Fe3B2 in P4/mbm, at 6 GPa; DFT-LDA; density of states within about 0.2 eV of the Fermi energy 0.866 states/eV per atom; spin polarization P close to the Fermi level -26.65 %; maximum spin magnetic moment on a single atom 1.667 μB
Mg2LaAs2 in No. 164, (0001) biaxial strain, ε = +4.5%; DFT (PBEsol); density of states within about 0.2 eV of the Fermi energy 0.457 states/eV per atom; average in-plane stress (tensile positive) 4.177 GPa
ScHfZr2N4 in P2/m; DFT-LDA; density of states within about 0.2 eV of the Fermi energy 0.273 states/eV per atom
In5P2Sb3 in No. 71; HSE06 hybrid DFT; density of states within about 0.2 eV of the Fermi energy 0.414 states/eV per atom
NiAuPd3In in No. 187; PBEsol+SOC (remark: doubtful: the average over energy may be far from the value at the Fermi level itself, and can even change the other way); density of states within about 0.2 eV of the Fermi energy 0.522 states/eV per atom
Fe4PtPd in No. 216, -1% [001] uniaxial strain; BEEF-vdW; density of states within about 0.2 eV of the Fermi energy 0.695 states/eV per atom; spin polarization P close to the Fermi level -4.27 %; maximum spin magnetic moment on a single atom 2.344 μB
Al3As2Sb in No. 71; rev-vdW-DF2; density of states within about 0.2 eV of the Fermi energy 0.340 states/eV per atom
Hf5ZrAlAs2 in No. 38; vdW-DF-C09; density of states within about 0.2 eV of the Fermi energy 0.277 states/eV per atom
Mo4GaGeC2 in No. 187, ε = -4.5% along [0001], all other strain components zero; DFT (PBEsol); density of states within about 0.2 eV of the Fermi energy 0.504 states/eV per atom; energy relative to the unstrained structure 31.33 meV/atom; axial stress under uniaxial loading (tensile positive) -16.93 GPa
Sc5Pt4Ga in No. 123; r2SCAN meta-GGA (remark: doubtful); density of states within about 0.2 eV of the Fermi energy 0.504 states/eV per atom
FeCoSe3 in No. 36; DFT-LDA; density of states within about 0.2 eV of the Fermi energy 0.511 states/eV per atom
NbCo3Al2 in No. 123; PBEsol+SOC; density of states within about 0.2 eV of the Fermi energy 0.533 states/eV per atom